First-principles data

formula & symmetry & system & method & remark & result \\
\hline
GaN & - & vacancy–O defect pair (v$_{\mathrm{N}}$–O$_{\mathrm{N}}$), total magnetic moment 1 μB for q = +1 and 0 μB for q = 0 & hybrid DFT (HSE06) & such barriers missed their lab check, and real ones can be far lower & classical capture barrier from the configuration-coordinate curves (electron capture at charge +1) 0.00 eV; Marcus capture barrier (electron capture at charge +1) 0.00 eV; classical capture barrier from the configuration-coordinate curves (hole capture at charge 0) 1.24 eV; Marcus capture barrier (hole capture at charge 0) 1.08 eV \\
monoclinic Ga$_2$O$_3$ & - & vacancy–Ca defect pair (v$_{\mathrm{Ga}}$–Ca$_{\mathrm{Ga}}$), Ga sites with 4 O ligands, mean bond length 1.84 Å, and 6 O ligands, mean bond length 2.00 Å, net spin moment 2 μB when the charge is 0 and 1 μB when it is -1 & DFT (r2SCAN) & the same atoms are lower as another defect; the spin is unsure; the host also self-traps holes; from an extrapolated curve; such barriers missed their lab check, and real ones can be far lower & classical capture barrier from the configuration-coordinate curves (hole capture at charge -1) 0.02 eV \\
Si & - & Te–Al defect pair (Te$_{\mathrm{Si}}$–Al$_{\mathrm{Si}}$), total magnetic moment 0 μB for q = +1 and 1 μB for q = 0 & DFT (r2SCAN) & depends on the cell's size; from an extrapolated curve; such barriers missed their lab check, and real ones can be far lower & classical capture barrier from the configuration-coordinate curves (hole capture at charge 0) 1.95 eV \\
anatase TiO2 & I41/amd & Sn on Ti's site, net spin 1 μB at charge +1 and 0 μB at charge 0 & HISS & such barriers missed their lab check, and real ones can be far lower & classical capture barrier from the configuration-coordinate curves (electron capture at charge +1) 0.62 eV; Marcus capture barrier (electron capture at charge +1) 0.59 eV \\
4H-SiC & P63mc & B on C's site next to a vacancy of Si, on the hexagonal site of Si and the quasi-cubic site of C, net spin 0 μB at charge +3 and 1 μB at charge +2 & hybrid DFT (HSE06) & it has rearranged away from the named sites; the spin is unsure; may be a broken-symmetry spin state; one charge is never the lowest (negative U); such barriers missed their lab check, and real ones can be far lower & classical capture barrier from the configuration-coordinate curves (hole capture at charge +2) 0.05 eV; Marcus capture barrier (hole capture at charge +2) 0.07 eV \\
monoclinic HfO2 & P21/c & interstitial H next to interstitial O, net spin 1 μB at charge 0 and 0 μB at charge -1 & DD-r²SCAN & one charge is never the lowest (negative U); such barriers missed their lab check, and real ones can be far lower & classical capture barrier from the configuration-coordinate curves (electron capture at charge 0) 0.96 eV; Marcus capture barrier (electron capture at charge 0) 1.21 eV \\
α-Al2O3 & R-3c & N on O's site next to a vacancy of O, net spin 1 μB at charge +2 and 0 μB at charge +1, in a metastable form at charge +2 & HISS & such barriers missed their lab check, and real ones can be far lower & classical capture barrier from the configuration-coordinate curves (hole capture at charge +1) 0.09 eV; Marcus capture barrier (hole capture at charge +1) 0.07 eV \\
m-ZrO$_2$ & - & substitutional Ba impurity at the Zr site (Ba$_{\mathrm{Zr}}$), total magnetic moment 2 μB for q = +2 and 1 μB for q = +1 & HISS & the same atoms are lower as another defect; the host also self-traps holes; from an extrapolated curve; such barriers missed their lab check, and real ones can be far lower & classical capture barrier from the configuration-coordinate curves (hole capture at charge +1) 0.02 eV; Marcus capture barrier (hole capture at charge +1) 0.03 eV \\
GaAs & - & vacancy–S defect pair (v$_{\mathrm{As}}$–S$_{\mathrm{As}}$), total magnetic moment 1 μB for q = +1 and 0 μB for q = 0 & hybrid DFT (HSE06) & one charge is never the lowest (negative U); one vibration describes it poorly; such barriers missed their lab check, and real ones can be far lower & classical capture barrier from the configuration-coordinate curves (hole capture at charge 0) 0.02 eV \\
bixbyite In2O3 & Ia-3 & Mg on In's site next to a vacancy of In, on the In site with 6 O neighbours at a mean 2.18 Å and the In site with 6 O neighbours at a mean 2.19 Å, net spin 2 μB at charge 0 and 1 μB at charge -1 & HISS & the carrier changes its orbital on the way; one vibration describes it poorly; such barriers missed their lab check, and real ones can be far lower & classical capture barrier from the configuration-coordinate curves (electron capture at charge 0) 0.03 eV; Marcus capture barrier (electron capture at charge 0) 0.01 eV \\
rutile SnO$_2$ & P4$_2$/mnm & substitutional Hg impurity at the Sn site (Hg$_{\mathrm{Sn}}$), total magnetic moment 1 μB for q = -1 and 0 μB for q = -2 & HISS & from an extrapolated curve; such barriers missed their lab check, and real ones can be far lower & classical capture barrier from the configuration-coordinate curves (hole capture at charge -2) 1.11 eV \\
wurtzite ZnO & P63mc & P on O's site, net spin 0 μB at charge +7 and 1 μB at charge +6 & DFT (r2SCAN) & it has rearranged away from the named sites; the same atoms are lower as another defect; an unsure charge correction; one vibration describes it poorly; one charge would lose its carrier to a band; from an extrapolated curve; such barriers missed their lab check, and real ones can be far lower & classical capture barrier from the configuration-coordinate curves (electron capture at charge +7) 0.43 eV; Marcus capture barrier (electron capture at charge +7) 0.15 eV; classical capture barrier from the configuration-coordinate curves (hole capture at charge +6) 0.71 eV; Marcus capture barrier (hole capture at charge +6) 0.66 eV \\
beta-Si$_3$N$_4$ & P6$_3$/m & C–B defect pair (C$_{\mathrm{Si}}$–B$_{\mathrm{Si}}$), total magnetic moment 0 μB for q = -1 and 1 μB for q = -2 & HISS & the pair isn't bound at some charges; such barriers missed their lab check, and real ones can be far lower & classical capture barrier from the configuration-coordinate curves (electron capture at charge -1) 0.16 eV \\
InGaZnO4 & P2/m & interstitial O next to interstitial O, with its cations ordered, net spin 1 μB at charge +1 and 0 μB at charge 0 & hybrid DFT (HSE06) & one charge is never the lowest (negative U); the pair isn't bound at some charges; one vibration describes it poorly; such barriers missed their lab check, and real ones can be far lower & classical capture barrier from the configuration-coordinate curves (electron capture at charge +1) 0.11 eV \\
zircon-type HfSiO$_4$ & - & substitutional Sb impurity at the Hf site (Sb$_{\mathrm{Hf}}$), total magnetic moment 1 μB for q = 0 and 0 μB for q = -1 & HISS & one charge is never the lowest (negative U); such barriers missed their lab check, and real ones can be far lower & classical capture barrier from the configuration-coordinate curves (electron capture at charge 0) 1.64 eV; Marcus capture barrier (electron capture at charge 0) 1.88 eV; classical capture barrier from the configuration-coordinate curves (hole capture at charge -1) 1.63 eV; Marcus capture barrier (hole capture at charge -1) 1.16 eV \\
AlN & - & vacancy–Ca defect pair (v$_{\mathrm{Al}}$–Ca$_{\mathrm{Al}}$), spin magnetic moments of 1 and 2 μB in charge states -1 and -2, respectively, metastable in charge state -2 & hybrid DFT (HSE06) & a lower electronic state was found; the pair isn't bound at some charges; from an extrapolated curve; such barriers missed their lab check, and real ones can be far lower & classical capture barrier from the configuration-coordinate curves (electron capture at charge -1) 0.01 eV; classical capture barrier from the configuration-coordinate curves (hole capture at charge -2) 2.14 eV \\
hexagonal La2O3 & P-3m1 & Co on La's site, net spin 6 μB at charge +2 and 5 μB at charge +1 & HISS & the same atoms are lower as another defect; the spin is unsure; a lower electronic state was found; the host also self-traps holes; such barriers missed their lab check, and real ones can be far lower & classical capture barrier from the configuration-coordinate curves (hole capture at charge +1) 0.00 eV; Marcus capture barrier (hole capture at charge +1) 0.00 eV \\
ZrSiO$_4$ & I4$_1$/amd & substitutional F impurity at the O site (F$_{\mathrm{O}}$), spin magnetic moments of 1 and 0 μB in charge states 0 and -1, respectively, metastable in charge state 0 & DD-r²SCAN & one charge is never the lowest (negative U); such barriers missed their lab check, and real ones can be far lower & classical capture barrier from the configuration-coordinate curves (electron capture at charge 0) 0.03 eV; Marcus capture barrier (electron capture at charge 0) 0.01 eV; Marcus capture barrier (hole capture at charge -1) 1.80 eV \\
ZnSe & - & substitutional As impurity at the Se site (As$_{\mathrm{Se}}$), total magnetic moment 1 μB for q = 0 and 0 μB for q = -1 & HISS & the carrier changes its orbital on the way; from an extrapolated curve; such barriers missed their lab check, and real ones can be far lower & classical capture barrier from the configuration-coordinate curves (hole capture at charge -1) 0.10 eV \\
cuprite Cu$_2$O & - & H in an interstitial position (H$_{\mathrm{i}}$), spin magnetic moments of 0 and 1 μB in charge states +1 and 0, respectively, metastable in charge state +1 & DD-r²SCAN & such barriers missed their lab check, and real ones can be far lower & classical capture barrier from the configuration-coordinate curves (hole capture at charge 0) 0.26 eV; Marcus capture barrier (hole capture at charge 0) 0.22 eV \\